Simulation summary

Compound  Symmetry  System  Functional  Grain-interior phonon thermal conductivity parallel to a at 100 nm grain size [W/m·K]  Single-grain lattice thermal conductivity κ_l (b axis, 100 nm grain) [W/m·K]  κ_L along c in a single 100 nm grain [W/m·K]
MgPtTeO6  P-31c, no. 163  at 300 K  r2SCAN  13  13  4.0